Simulation summary

tetragonal NaMg2InSe4 in I-42m / r²SCAN+D3(BJ) / V/N 27.8 Å³ per atom
orthorhombic Cr2WMoC4 in Pmm2, substitutional Mn on the Cr site (Mn_Cr) (site 2 of 2), 1 of 8 replaced / DFT-PBEsol / substitutional energy 0.16 eV
orthorhombic AuAg in Pmma, (110) surface, t_film = 12.2 Å / DFT-r2SCAN / average distance from each atom to its closest neighbor 2.830 Å / separation of the film's two opposite outermost atomic planes 10.91 Å / shortest nearest-neighbor distance 2.784 Å
Ra2ZrSnO6 in Fm-3m / HSE12 / calculated largest gap near EF 6.111 eV / calculated HOMO-LUMO gap 6.111 eV
orthorhombic Ca3Mg2In3 in Immm, (010) surface, t_film = 4.9 Å / PET-OMat-S (machine-learned potential) / surface energy σ 0.48 J/m^2
monoclinic Sr2Mg2GaSn in P21/m / optB86b-vdW / calculated energy band gap 0.00 eV
orthorhombic ZnSiO3 (zinc metasilicate) in Ibam, substitutional Mo on the Si site (Mo_Si), 1 of 8 replaced / DD-RSH-CAM / calculated HOMO-LUMO gap 5.562 eV / net μ_spin per cell 2 Bohr magnetons / largest single-site spin moment (m_max) 1.135 Bohr magnetons
rhombohedral PdNiF6 in R-3, (10-10) surface, t_film = 7.1 Å / DFT-PBEsol / work function 7.66 eV
orthorhombic ordered Cd0.5Zn0.5S in Pmn21, (110) surface, t_film = 10.2 Å / DFT-HSE06 / valence band maximum below the vacuum level 6.57 eV
rhombohedral In7GaP4As4 in R3m, neutral missing P atom (V_P) (site 1 of 4), 48-atom supercell / DFT-HSE06 (remark: doubtful) / net μ_spin per cell 1 Bohr magnetons
monoclinic VIrO5 in C2/c, neutral missing vanadium atom (Va_V), 28-atom supercell / v2-sregTM / DOS near EF (about ±0.4 eV) 0.400 states/eV per atom / spin polarization near EF 19.82 % / net μ_spin per cell 3.064 Bohr magnetons / largest single-site spin moment (m_max) 0.674 Bohr magnetons
Hf2RhNiCu2Al2 in P-4m2 / DFT-PBEsol / DOS near EF (about ±0.4 eV) 0.516 states/eV per atom
hexagonal Mn3Fe3Ge2 in P-6m2, substitutional In on the Ge site (In_Ge) (site 1 of 2), 1 of 6 replaced / DFT-PBEsol / DOS near EF (about ±0.4 eV) 0.962 states/eV per atom / spin polarization near EF 10.07 % / net μ_spin per cell 30.67 Bohr magnetons / largest single-site spin moment (m_max) 1.765 Bohr magnetons
orthorhombic ordered Sn0.25Si0.25Ge0.5 in Imm2, (110) surface, d_slab = 3.9 Å, hydrogen termination / DFT-r2SCAN / calculated Eg (direct) 3.304 eV
tetragonal Ca2Pt3PdAl4 in P-4m2, neutral Ca-on-Al antisite defect (Ca_Al) (site 3 of 3), 30-atom simulation cell, with respect to the elemental phases / DFT-PBEsol / energy of formation 1.65 eV
stannite Cu2HgSnTe4, substitutional Si on the Te site (Si_Te), 1 of 16 replaced / N12 / calculated HOMO-LUMO gap 0.000 eV
Hf2WIrO8 in Cmmm, neutral O vacancy (next to 2 Hf and 1 Ir), 24-atom cell / r²SCAN+D3(BJ)-ATM / net μ_spin per cell 2 Bohr magnetons / largest single-site spin moment (m_max) 0.506 Bohr magnetons
cubic Fr2Se in Fm-3m, (110) surface, t_film = 8.9 Å / DFT-HSE06 / average distance from each atom to its closest neighbor 3.649 Å / separation of the film's two opposite outermost atomic planes 6.118 Å / shortest nearest-neighbor distance 3.617 Å
spinel nickel orthogermanate, substitutional vanadium on the Ge site, 1 of 4 replaced / SOGGA11 / net μ_spin per cell 15 Bohr magnetons / largest single-site spin moment (m_max) 1.555 Bohr magnetons
rhombohedral Cu4Al3 in R3m, (11-20) surface, t_film = 5.4 Å / BLYP / DOS near EF (about ±0.2 eV) 0.413 states/eV per atom
trigonal LaAlWO6 in P312, (11-20) surface, t_film = 5.1 Å / HISS+SOC / valence band maximum below the vacuum level 9.09 eV
Ti2VO5 in C2/c, neutral O vacancy (next to 2 Ti and 1 V), 32-atom cell / DFT-HSE06 / calculated largest gap near EF 0.643 eV / calculated HOMO-LUMO gap 0.643 eV / net μ_spin per cell 12 Bohr magnetons / largest single-site spin moment (m_max) 2.438 Bohr magnetons
orthorhombic Sc3CoCu2 in Cmmm / DFT-HSE06 / formation enthalpy -0.34 eV atom⁻¹
2H delafossite silver aluminum oxide, substitutional Pb on the Ag site (Pb_Ag), 1 of 8 replaced / DFT-r2SCAN / calculated largest gap near EF 0.694 eV / calculated HOMO-LUMO gap 0.000 eV [measured: undoped AgAlO2 (orthorhombic β, Pna21): band gap = 2.95 eV]